crystal & case & functional & remark & result \\
\hline
SiCl$_{4}$ adsorbate on the Si termination of NiSi$_{2}$(111) with an existing PF$_{3}$ adlayer (1.7 PF$_{3}$ nm⁻²) & supercell area of 1.15 nm² & r2SCAN+rVV10//rev-vdW-DF2 & the same calculation in rev-vdW-DF2 missed its lab check on clean surfaces & adsorption energy (negative if bound) -0.46 eV; change in adsorption energy from the clean surface (positive if weaker) -0.04 eV \\
Ru(acac)3 adsorbed on Ru(0001) precovered with 5.0 CH3 per nm² & 1.59 nm² cell, acac: acetylacetonate & rev-vdW-DF2 & this method missed its lab check on clean surfaces & adsorption energy (negative if bound) -1.15 eV; change in adsorption energy from the clean surface (positive if weaker) 2.00 eV \\
aniline adsorbed on fluorinated α-Al2O3(1-102), with 8.2 terminal F and 8.2 bridging F per nm² & coverage 0.82 per nm², intact & ωB97M-V//r2SCAN+rVV10 & not checked against measurements; the surface is metastable, as it has a lower form; a bond of the surface opens & adsorption energy (negative if bound) -2.54 eV \\
ScCl$_{3}$ on (010)-oriented ScSi with a mixed Sc/Si terminating layer (crystal axes chosen so that c < a < b) & - & RPBE//rev-vdW-DF2 & the same calculation in rev-vdW-DF2 missed its lab check & adsorption energy (negative if bound) -2.87 eV; formation energy (against Sc(s), HCl(g) and H2(g)) -7.26 eV \\
RuCp2 adsorbed on InP(100)-(2×2), ending in P dimers with one H each & coverage 0.72 per nm², intact & HSE06-D3//r2SCAN+rVV10 & not checked against measurements & adsorption energy (negative if bound) -0.84 eV \\
AlCl₃/Al-terminated RuAl(100) with an F precoverage of 13.0 nm⁻² & slab cell with a surface area of 1.07 nm² & optB88-vdW//rev-vdW-DF2 & the same calculation in rev-vdW-DF2 missed its lab check on clean surfaces; the surface itself rearranges; the layer rearranges into a higher form than its reference, and a lower one may exist & adsorption energy (negative if bound) -1.62 eV \\
Co(acac)2 adsorbed on Co/Si-terminated CoSi(100) precovered with 20.5 Co per nm² & 1.56 nm² cell, acac: acetylacetonate & rev-vdW-DF2 & this method missed its lab check on clean surfaces & adsorption energy (negative if bound) -3.85 eV; change in adsorption energy from the clean surface (positive if weaker) -0.95 eV \\
(CH3)2NNH2 adsorbed on Mo(110) precovered with 8.0 Cl per nm² & 1.12 nm² cell & optB88-vdW//rev-vdW-DF2 & the same calculation in rev-vdW-DF2 missed its lab check on clean surfaces; the layer rearranges into a higher form than its reference, and a lower one may exist & adsorption energy (negative if bound) -0.56 eV; change in adsorption energy from the clean surface (positive if weaker) 1.24 eV \\
ZrCl$_{4}$(ads) on clean Re(0001) & associative (non-dissociative) adsorption at 0.95 nm⁻² & r2SCAN+rVV10 & this method missed its lab check & adsorption energy (negative if bound) -2.87 eV \\
NF$_{3}$ adsorbate on a bare β-Si$_{3}$N$_{4}$(0001) slab & associative (non-dissociative) adsorption at 0.67 nm⁻² & RPBE-D3//r2SCAN+rVV10 & not checked against measurements; the surface is metastable, as it has a lower form; at best metastable, as a reacted form is lower in r2SCAN+rVV10 & adsorption energy (negative if bound) -0.27 eV \\
SiH3Cl adsorbed on Ni-terminated δ-Ni2Si(100) (axes b < a < c) precovered with 2.9 CH2CHCH2 per nm² & 1.05 nm² cell & r2SCAN+rVV10//rev-vdW-DF2 & the same calculation in rev-vdW-DF2 missed its lab check on clean surfaces; the layer rearranges into a higher form than its reference, and a lower one may exist & adsorption energy (negative if bound) -1.17 eV \\
SiMe2(NMe2)2 adsorbed on bare GaAs(110) & associative (non-dissociative) adsorption at 0.74 nm⁻² & ωB97M-V//r2SCAN+rVV10 & the same calculation in r2SCAN+rVV10 missed its lab check & adsorption energy (negative if bound) -1.28 eV \\
O$_{3}$ on the hydroxylated (001) facet of monoclinic-phase ZrO$_{2}$ bearing 7.5 bridging OH nm⁻² & associative (non-dissociative) adsorption at 0.93 nm⁻² & HSE06-D3//r2SCAN+rVV10 & not checked against measurements & adsorption energy (negative if bound) -0.30 eV \\
AlMe2(OiPr) adsorbed on Si(100)-(2×1), with one NH2 and one H on each dimer, and every NH2 on the same side of the row & associative (non-dissociative) adsorption at 0.85 nm⁻² & rev-vdW-DF2//r2SCAN+rVV10 & not checked against measurements; counts from the monomer, though the vapour can be largely dimers & adsorption energy (negative if bound) -1.43 eV \\
SiH3Cl adsorbed on Ni/Si-terminated NiSi(111) precovered with 0.6 iPr-dad per nm² & 1.54 nm² cell, iPr-dad: 1,4-diisopropyl-1,4-diazabutadiene & optB88-vdW//rev-vdW-DF2 & the same calculation in rev-vdW-DF2 missed its lab check on clean surfaces; an adsorbed state may be short-lived & adsorption energy (negative if bound) -0.46 eV \\
SiH3N(CH3)2 adsorbed on Si-terminated tetragonal MoSi2(112) precovered with 2.4 (CH3)3CN per nm² & 1.65 nm² cell & RPBE//rev-vdW-DF2 & the same calculation in rev-vdW-DF2 missed its lab check on clean surfaces & adsorption energy (negative if bound) 0.24 eV \\